First-principles data

Formula & System & Functional & Remark & Conduction band minimum below the vacuum level [eV] \\
\hline
GeSb$_2$Te$_4$ & 2D slab & r2SCAN & - & 4.2 \\
GeBi2S2Te2 & sheet, +3.2% uniaxial strain in its plane, at right angles to a shortest lattice vector, other dimensions held & WC & doubtful & 4.8 \\
CdTeMoO6 & sheet, -3% uniaxial strain in its plane, at right angles to a shortest lattice vector & PBEsol & - & 4.9 \\
MoSeTe & 2D slab, in-plane ε$_{xx}$ = ε$_{yy}$ = -2.4% & r2SCAN & doubtful & 4.2 \\
Hf2TeSeS2 & sheet, +1.5% biaxial strain in its plane & rSCAN & - & 4.9 \\
MoSe$_2$ & 2D slab & r2SCAN & - & 3.8 \\
SnSSe & 2D slab & PBE & - & 5.0 \\
Sb$_2$S$_3$ & 2D slab, uniaxial ε = +0.8% along the shortest lattice translation & HSE06@PBE & - & 5.0 \\